When the aqueous oxidation of the Si-H bond of Si(OH)2F-H by H2O2 (3 further explicit waters, etchant at 1 mol/L, an alternative to the lowest path found, multistep oxidation) is calculated with DLPNO-CCSD(T)/CBS//B3LYP-D4 plus ωB97M-V/SMD solvation (remark: this method missed its lab check), the Gibbs energy barrier at 25 °C (largest rise from the reactants or any minimum reached first) is 112.3 kJ/mol.
When the aqueous cleavage of the Si-N bond of Si(NH2)3-NHCH3 (a cluster model of SiCN) by HF with H3O⁺ (3 further explicit waters, etchant at 1 mol/L, its parts already together, associative path) is calculated with r²SCAN-D4/SMD//B3LYP-D4 (remark: this method missed its lab check; probably overstates the barrier, as another protonated group would leave first; ωB97M-V's Si-N barriers are far below those from measured etch rates), the Gibbs energy barrier at 25 °C (largest rise from the reactants or any minimum reached first) is 43.2 kJ/mol and the log10 of the Eyring rate per bond in s⁻¹ (25 °C, 1 mol/L of preassociated etchant) is 5.2.
When the aqueous cleavage of the Si-O bond of SiF3-OSi(OH)3 (a cluster model of SiO2) by water (helped by H2SO4) (3 further explicit waters, etchant at 1 mol/L, its parts already together, associative path) is calculated with ωB97M-V/SMD//B3LYP-D4 (remark: this method missed its lab check), the Gibbs energy barrier at 25 °C (largest rise from the reactants or any minimum reached first) is 46.3 kJ/mol and the log10 of the Eyring rate per bond in s⁻¹ (25 °C, 1 mol/L of preassociated etchant) is 4.7.
When the rupture of the Si–N linkage upon H2PO4⁻ attack on Si(NH2)2F–NHSiH3 (a molecular model of silicon nitride) in aqueous media (associative pathway, 3 additional explicit waters, etchant concentration 1 mol/L) is calculated with r²SCAN-D4/SMD//B3LYP-D4 (remark: this method missed its lab check; probably overstates the barrier, as another protonated group would leave first; rough, as its top isn't a saddle; ωB97M-V's Si-N barriers are far below those from measured etch rates), the Gibbs energy barrier at 25 °C (largest rise from the reactants or any minimum reached first) is 49.0 kJ/mol and the log10 of the Eyring rate per bond in s⁻¹ (25 °C, 1 mol/L of etchant) is 4.2.
When Si-O bond cleavage in Si(OH)3-OH by HF in aqueous solution (no further explicit waters, etchant at 1 mol/L, associative path) is calculated with DLPNO-CCSD(T)/CBS//B3LYP-D4 plus ωB97M-V/SMD solvation (remark: this method missed its lab check), the Gibbs energy barrier at 25 °C (largest rise from the reactants or any minimum reached first) is 105.5 kJ/mol and the log10 of the Eyring rate per bond in s⁻¹ (25 °C, 1 mol/L of etchant) is -5.7.
When the aqueous cleavage of the Si-Si bond of Si(OH)2F-SiH3 (a cluster model of silicon) by F⁻ (3 further explicit waters, etchant at 1 mol/L, an alternative to the lowest path found, associative path) is calculated with ωB97M-V/SMD//B3LYP-D4 (remark: this method missed its lab check), the Gibbs energy barrier at 25 °C (largest rise from the reactants or any minimum reached first) is 51.9 kJ/mol.
We ran ωB97M-V/SMD//B3LYP-D4 on Ge-O cleavage by aqueous acetic acid in a Ge(OH)3-OGe(OH)3 cluster representing GeO2 (associative pathway, 3 additional explicit waters, etchant concentration 1 mol/L) (remark: this method missed its lab check) and found that its Gibbs energy barrier at 25 °C (largest rise from the reactants or any minimum reached first) is 48.4 kJ/mol, its log10 of the Eyring rate per bond in s⁻¹ (25 °C, 1 mol/L of etchant) is 4.3 and its log10 of the second-order Eyring rate constant per bond in L mol⁻¹ s⁻¹ (25 °C, dilute limit) is 4.3.
When Ge–Si bond oxidation in Ge(SiH3)3-SiH3 (SiGe cluster model) by aqueous H2O2 (one-step oxidation pathway at c_etchant = 1 M, model with 3 additional explicit H₂O) is calculated with LC-ωPBE-D3(BJ)/SMD//B3LYP-D4 (remark: this method missed its lab check; ωB97M-V's barriers for Ge and SiGe are far above those from measured etch rates), the Gibbs energy barrier at 25 °C (largest rise from the reactants or any minimum reached first) is 141.0 kJ/mol and the log10 of the Eyring rate per bond in s⁻¹ (25 °C, 1 mol/L of etchant) is -11.9.
When Si–O bond cleavage in SiF3-OSiH3 (a cluster model of SiO2) by H2SO4 in aqueous solution (3 more waters included explicitly, 1 mol dm⁻³ etchant with its components already associated, proceeds associatively) is calculated with LC-ωPBE-D3(BJ)/SMD//B3LYP-D4 (remark: this method missed its lab check), the Gibbs energy barrier at 25 °C (largest rise from the reactants or any minimum reached first) is 69.8 kJ/mol and the log10 of the Eyring rate per bond in s⁻¹ (25 °C, 1 mol/L of preassociated etchant) is 0.6.
When the wet-etch step in which aqueous OH⁻ and N(CH3)4⁺ together break the Si-O bond of the SiO2 model Si(OH)F2-OSiH3 (3 more waters included explicitly, 1 mol dm⁻³ etchant with its components already associated, proceeds associatively) is calculated with ωB97M-V/SMD//B3LYP-D4 (remark: this method missed its lab check), the Gibbs energy barrier at 25 °C (largest rise from the reactants or any minimum reached first) is 59.1 kJ/mol and the log10 of the Eyring rate per bond in s⁻¹ (25 °C, 1 mol/L of preassociated etchant) is 2.4.
When aqueous-phase Si–Si bond scission in the Si(SiH3)2(OH)-SiH3 cluster model of Si through acid hydrolysis by H3O⁺ (3 additional explicit water molecules, 1 M etchant, direct pathway without adduct formation) is calculated with r²SCAN-D4/SMD//B3LYP-D4 (remark: this method missed its lab check; probably too high, as the hydronium must stay beside the bond), the Gibbs energy barrier at 25 °C (largest rise from the reactants or any minimum reached first) is 158.2 kJ/mol and the log10 of the Eyring rate per bond in s⁻¹ (25 °C, 1 mol/L of etchant) is -14.9.
When the GeH(GeH3)(SiH3)-SiH3 + HO2⁻ reaction in aqueous solution (Ge–Si bond oxidation, SiGe cluster model) (3 additional explicit waters, etchant concentration 1 mol L⁻¹, via a stepwise oxidation mechanism, not the lowest route located) is calculated with ωB97M-V/SMD//B3LYP-D4 (remark: this method missed its lab check; ωB97M-V's barriers for Ge and SiGe are far above those from measured etch rates), the Gibbs energy barrier at 25 °C (largest rise from the reactants or any minimum reached first) is 46.8 kJ/mol.
We ran PBE0-D3(BJ)/SMD//B3LYP-D4 on the Si(OSiH3)3-OH + 2 HF reaction (aqueous, Si-O cleavage, SiO2 cluster model) (3 additional explicit water molecules, 1 M preassociated etchant, alternative associative pathway, not the lowest path found) (remark: this method missed its lab check) and found that its Gibbs energy barrier at 25 °C (largest rise from the reactants or any minimum reached first) is 73.8 kJ/mol.
When Si-O cleavage by aqueous acetic acid in a Si(OSiH3)(OH)2-OSiH3 cluster representing SiO2 (associative pathway, 3 additional explicit waters, etchant concentration 1 mol/L) is calculated with r²SCAN-D4/SMD//B3LYP-D4 (remark: this method missed its lab check), the Gibbs energy barrier at 25 °C (largest rise from the reactants or any minimum reached first) is 76.5 kJ/mol and the log10 of the Eyring rate per bond in s⁻¹ (25 °C, 1 mol/L of etchant) is -0.6.
When the aqueous cleavage of the Ge-Ge bond of GeH2(GeH3)-GeH3 (a cluster model of germanium) by water (helped by ethylenediamine) (3 additional explicit water molecules, 1 M etchant, direct pathway without adduct formation) is calculated with ωB97M-V/C-PCM//B3LYP-D4 (remark: this method missed its lab check; ωB97M-V's barriers for Ge and SiGe are far above those from measured etch rates), the Gibbs energy barrier at 25 °C (largest rise from the reactants or any minimum reached first) is 131.7 kJ/mol and the log10 of the Eyring rate per bond in s⁻¹ (25 °C, 1 mol/L of etchant) is -10.3.
We ran DLPNO-CCSD(T)/CBS//B3LYP-D4 plus ωB97M-V/SMD solvation on the aqueous cleavage of the In-As bond of In(OH)2(H2O)-AsH2 (a cluster model of InAs) by HF (3 further explicit waters, etchant at 1 mol/L, an alternative to the lowest path found, a path on which the metal first binds the new group) (remark: this method missed its lab check; the metal has fewer neighbors than in many solids, so may react far more easily than its film; the metal may hold too few waters; ωB97M-V's barriers on metals are below measured ones) and found that its Gibbs energy barrier at 25 °C (largest rise from the reactants or any minimum reached first) is 107.6 kJ/mol.